First-principles data

r2SCAN+rVV10 run on a-Si–B–C (32 at.% Si, 53 at.% B and 15 at.% C, 2.195 g/cc) (remark: a learned potential made the glass) finished: Young's modulus = 166.336 GPa, mean bond length = 1.925 Å, formation energy = 0.367 eV/atom, pressure = -7.053 GPa